1. Zr3NbN3 (Cmcm), (010) surface, 9.0 Å film: WC (remark: doubtful: it includes the strain energy of another functional's geometry) surface formation energy 1.71 J/m^2
2. (111)-oriented bcc V surface, 3.4 Å thin film: r²SCAN-L DOS within ~0.2 eV of EF 1.094 states/eV per atom
3. (100)-oriented SnCdNaKS4 surface (I-4, no. 82), 17.4 Å thin film: HSE06 electron affinity (EA) 3.76 eV
4. NbVFe2 (P4/mmm), (110) surface, 7.9 Å film: LDA (remark: doubtful) DOS within ~0.2 eV of EF 1.207 states/eV per atom, spin polarization near the Fermi level -25.19 %, largest atomic spin magnetic moment 0.922 Bohr magnetons
5. (110)-oriented Cs2SeCl6 surface (Fm-3m, no. 225), 14.5 Å thin film: HSE06 ionization potential 7.21 eV
6. TiS2, nanosheet: r2SCAN lattice parameter a 3.425 Å, z_max − z_min of the atomic positions 2.803 Å
7. BaB6 (Pm-3m), (311) surface, 6.4 Å film: PBEsol surface formation energy 2.44 J/m^2
8. RuZr5Sb3 (P63/mcm, no. 193), neutral Ru-on-Zr antisite (7-fold site), 36-atom supercell, elemental reference states: HSE06 (remark: doubtful: it includes the strain energy of another functional's geometry) defect formation energy 1.25 eV
9. (001)-oriented Pd4SrSi2 surface (P42/mnm, no. 136), 5.6 Å thin film: r²SCAN+SOC WF 3.72 eV
10. Bi4SeS2 (R-3m, no. 166), neutral Se-site vacancy, 28 atoms per supercell: vdW-DF-cx DOS within ~0.4 eV of EF 0.288 states/eV per atom
11. Ti3Ni2Au3 (P-62m), Pt substituting for Au, 1 in 9: r²SCAN+rVV10 energy of substitution -0.93 eV
12. Zn5Mg2S7 (R3m, no. 160), substitutional Cd on the Zn site (site 5 of 5), 1 out of 15: SOGGA calculated widest DOS gap near the Fermi level EF 2.052 eV, calculated energy of the lowest unoccupied state relative to the highest occupied state 2.052 eV
13. RuIr3 (Pm-3m), (111) surface, 8.8 Å film: LDA (remark: doubtful: it includes the strain energy of another functional's geometry) surface formation energy 3.29 J/m^2
14. ordered KAuSe1.75S0.25 (Imm2, no. 44): PBEsol+D3 (remark: doubtful: it includes the strain energy of another functional's geometry) KAuSe2–KAuS2 mixing energy (P4/mbm endmembers as reference) 1.460 meV atom⁻¹
15. tetragonal SrTiO3 (I4/mcm), Re substituting for Sr, 1 in 8: PBEsol lattice parameter a 5.468 Å, length of lattice vector c 7.775 Å, average distance from the dopant site to its 12 nearest neighbors 2.655 Å, change in average atomic volume -1.116 %
16. LaAuZn2Ge (I4mm): r²SCAN+SOC DOS within ~0.2 eV of EF 0.385 states/eV per atom
17. AuSb (R-3m), (11-20) surface, 4.1 Å film: r2SCAN nearest-neighbor distance averaged over all atoms 2.746 Å, slab thickness between the outermost nuclei 2.730 Å, shortest interatomic distance 2.730 Å
18. Sn3Te2S4, nanosheet: LDA ionization potential 6.06 eV
19. Al2Ga3NP4, (010)-oriented slab, film thickness ~8 Å, plane indexed on the ordered lattice: r2SCAN electron affinity (EA) 4.00 eV
20. Fe2Ti4As3 (Amm2, no. 38): PET-OMat-S (machine-learned potential) Voigt–Reuss–Hill shear modulus 74.92 GPa, E_Hill 191.1 GPa, ν (Hill average) 0.275, polycrystalline longitudinal sound velocity 6.026 km/s, speed of sound (shear waves, polycrystal) 3.357 km/s, Debye temperature from elastic wave velocities 454.8 K
21. (10-10)-oriented MgBa2F6 surface (P-3m1, no. 164), 19.9 Å thin film: HSE12+SOC ionization potential 7.70 eV
22. V2BaO6 (C2/m, no. 12), substitutional F on the O site (site 2 of 3), 1 out of 36: HSE06 (remark: doubtful: it includes the strain energy of another functional's geometry) energy of substitution 0.01 eV
23. MgTl2SnS4 (I-42m), Bi substituting for Sn, 1 in 4: r2SCAN energy of substitution 1.75 eV
24. Ag3AuBa3, (100)-oriented slab, about 11 Å thick, orientation given in the ordered crystal's axes, with copper in place of the outermost silver: HSE06 WF 2.44 eV